DFT results

Y3Sc3IrTe2 in P31m, neutral nitrogen in an interstitial position (N_i), 27 atoms per supercell by GGA-PBEsol -> electronic density of states near the Fermi level (within about 0.4 eV) 0.878 states/eV per atom